Computed values

The reaction O-H* + PH3 → O-PH2* + H2 on amorphous HfO2 with 6.7 OH per nm² (1.19 nm² cell) was studied in HSE06-D3(BJ)//r²SCAN+rVV10 (remark: r2SCAN+rVV10 missed its lab check on barriers; a lower path may exist; one patch of a glass that a learned potential made), where its activation barrier from the adsorbed state equals 2.48 eV and its transition-state level, with the zero of energy at the separated reactants equals 1.78 eV. The reaction OctPO3H2 → C8H18O3P* + H* (by O-H scission, opening one of the surface's Si-O bonds; OctPO3H2 = octylphosphonic acid) on methylated amorphous SiO2 as a model for SiOCH, with 2.8 Si–CH3 nm⁻² and 1.4 OH nm⁻² (A = 2.90 nm² per cell) was studied in ωB97M-V//r²SCAN+rVV10 (remark: r2SCAN+rVV10 missed its lab check on barriers; one patch of a glass that a learned potential made; the slab may have a lower form), where its activation barrier from the adsorbed state equals 1.41 eV and its transition-state level, with the zero of energy at the separated reactants equals -0.11 eV. The etch step (*N)2(*NH)Si(NH2) + HF(g) + HF(g) → (*N)2(*NH)SiF + HF(g) + NH3(g) (HF replacing NH2, with a second HF as the proton's relay) on beta-Si3N4 (0001) surface bearing 6.0 NH2 and 6.0 NH per nm² (surface area of 1.50 nm² per cell) was studied in HSE06-D3(BJ)//r²SCAN+rVV10 (remark: r2SCAN+rVV10 missed its lab check on barriers; a higher saddle may lie on the way; the saddle covers only a later part of the step), where its activation energy from an intermediate equals 1.21 eV and its relative energy of the transition state, with the separated reactants as zero equals -0.32 eV. The reaction PH3(g) → PH2* + H* (dissociative adsorption) at the two atoms of one dimer (bare Si and bare Si) on clean 2×1 surface of pseudomorphic Si0.5Ge0.5(001) with the Si in-plane lattice parameter (in-plane strain −2.0%) (A = 2.36 nm² per surface cell) was studied in HSE06-D3(BJ)//r²SCAN+rVV10 (remark: r2SCAN+rVV10 missed its lab check on barriers; one random arrangement of the alloy), where its activation energy from the adsorbed state equals 0.97 eV, its ΔE‡ measured from the infinitely separated reactants equals -0.53 eV and its reverse barrier equals 1.80 eV. The ligand transfer F* + SiCl4 → Cl* + SiFCl3, which hands Cl to a top Al atom (originally bonded to 6 F; already with 2 Cl in place of as many F) on α-AlF3(01-12) at its sixfold-coordinated site (surface area of 1.92 nm² per cell) was studied in HSE06-D3(BJ)//r²SCAN+rVV10 (remark: r2SCAN+rVV10 missed its lab check on barriers; the products lie above the transition state; the saddle covers only part of the step), where its activation energy from the adsorbed state equals 0.78 eV and its relative energy of the transition state, with the separated reactants as zero equals 0.13 eV. The reaction SiH3* → SiH* + H2(g) (elimination from an adsorbed fragment; the group's H leaves with one of its own H atoms) at two bonded surface atoms (Ge-SiH3 and Ge-H) on H-covered Ge(110) surface, apart from the reacting sites (A = 1.36 nm² per surface cell) was studied in r²SCAN+rVV10 (remark: not checked against measurements; the saddle covers only part of the step), where its E_a equals 2.15 eV and its reverse reaction barrier relative to the adsorbed product state equals 0.25 eV. Within RPBE//r²SCAN+rVV10, the reaction Si3H8(g) + H* → Si2H5* + SiH4(g) (exchange with a surface group; the molecule's Si atom gives one of its own H atoms to the leaving group, and takes the surface's) at a surface Si atom on Si(110) surface with H termination (A = 1.25 nm² per surface cell) (remark: not checked against measurements) is found to have an activation energy from the adsorbed state of 1.74 eV, a ΔE‡ measured from the infinitely separated reactants of 1.95 eV, a reverse reaction barrier relative to the adsorbed product state of 1.65 eV and an energetic span of the reaction path, desorption included (largest rise from any state to a later one) of 1.95 eV. Within r²SCAN+rVV10, the reaction HfCp(OMe)3 → HfC8H14O3(H)* (in which the surface's O-H bond parts, with what it took from the surface in brackets; HfCp(OMe)3 = (cyclopentadienyl)trimethoxohafnium) on amorphous Ta2O5 surface with an OH density of 4.7 nm⁻² (A = 1.27 nm² per cell) (remark: this method missed its lab check on barriers; from a constrained structure, not a true saddle; includes a rearrangement of the surface; one patch of a glass that a learned potential made; the slab has a lower form) is found to have an activation barrier from the adsorbed state of 0.23 eV. Within rev-vdW-DF2//r²SCAN+rVV10, the reaction O-H* + O-HfCl3* → (O)2HfCl2* + HCl (later ligand exchange; following O-H* + HfCl4 → O-HfCl3* + HCl; the grafted Hf is bonded to two O and one OH of the surface) on m-ZrO2(001) surface hydroxylated with 7.5 bridge-bonded OH per nm² (A = 1.07 nm² per surface cell) (remark: r2SCAN+rVV10 missed its lab check on barriers; a lower path may exist; the saddle may be that of another motion) is found to have an E_a of 1.81 eV, a reverse reaction barrier relative to the adsorbed product state of 0.12 eV and an energetic span of the reaction path, desorption included (largest rise from any state to a later one) of 2.10 eV. The etch step HCl(g) → Cl (on 1 Ga) + H (on 1 As) (HCl splitting its H-Cl bond, starting over Ga and As) on adsorbate-free In0.5Ga0.5As(110) (simulation cell of 1.46 nm²) was studied in r²SCAN+rVV10 (remark: not checked against measurements; no saddle was found; the alloy is an ordered stand-in; the barrier from the intact adsorbed state is unknown), where its E_act (measured from the beginning of the reaction pathway) equals 0.00 eV. Within ωB97M-V//r²SCAN+rVV10, the reaction O-H* + InCp → O-In* + CpH (first ligand exchange) on hydroxylated β-Ga2O3(010), with 5.8 terminal OH and 5.8 bridging OH per nm² (1.37 nm² cell) (remark: r2SCAN+rVV10 missed its lab check on barriers) is found to have an activation energy from the adsorbed state of 0.91 eV, a ΔE‡ measured from the infinitely separated reactants of 0.17 eV, a reverse reaction barrier relative to the adsorbed product state of 1.15 eV and an energetic span of the reaction path, desorption included (largest rise from any state to a later one) of 0.91 eV. Within r²SCAN+rVV10, the etch step *AuCl2 + *Cl → AuCl3(g) (the Au is an adatom, and takes Cl from the terrace) on Au(111) with 0.9 Cl per nm² on its terrace (1.16 nm² cell) (remark: not checked against measurements; no saddle was found) is found to have an E_a of 4.10 eV. Within RPBE//r²SCAN+rVV10, the reaction Si2H6(g) → SiH3* + SiH3* (dissociative adsorption) at the two atoms of one dimer (bare Si and bare Si) on otherwise hydrogen-terminated silicon (001)-(2×1) with one carbon atom just below the adsorption site (A = 2.36 nm² per surface cell) (remark: r2SCAN+rVV10 missed its lab check on barriers; a lower path may exist) is found to have an activation energy from the adsorbed state of 0.53 eV, a ΔE‡ measured from the infinitely separated reactants of 0.68 eV, a reverse barrier of 2.47 eV and an overall reaction barrier, maximum energy rise from any state to a subsequent state of 0.68 eV. The reaction Si-CH3 + HCl → Si-Cl + CH4 of one molecule with one Si-CH3 bond in hydrogenated amorphous silicon carbonitride (SiCN:H) with 39% H (modelled as Si36N22C28H54) (at the bond with the lowest transition state found) was studied in rev-vdW-DF2 on r²SCAN+rVV10 geometries (remark: barely checked against measurements; the glass is a bond-switching model; probably about 0.2 eV too low, to judge by coupled cluster on molecules; a higher saddle may lie on the way), where its E_a (from the molecule's lowest state next to the bond) equals 0.83 eV. The ligand transfer F* + NbCl5 → Cl* + NbFCl4, which hands Cl to a top Al atom (originally bonded to 3 O and 3 F) on fluorinated α-Al2O3(0001) with 15.3 F/nm² (surface area of 1.37 nm² per cell) was studied in rev-vdW-DF2//r²SCAN+rVV10 (remark: r2SCAN+rVV10 missed its lab check on barriers; a surface atom is also pulled from its site; the products lie above the transition state; the saddle covers only part of the step), where its activation energy from the adsorbed state equals 1.83 eV and its relative energy of the transition state, with the separated reactants as zero equals 1.54 eV. Within optB88-vdW//r²SCAN+rVV10, the reaction Mo(PhEt)2 → C16H19Mo* + H* (by C-H scission; Mo(PhEt)2 = bis(ethylbenzene)molybdenum) at a full inhibitor layer of bis(dimethylamino)dimethylsilane (bound by SiMe2(NMe2)2 → SiC4H12N* + C2H6N*; 1.3 per nm²) on clean (110) facet of W (A = 1.48 nm² per cell) (remark: not checked against measurements; the inhibitors move aside, over an unknown barrier) is found to have an activation barrier from the adsorbed state of 1.51 eV.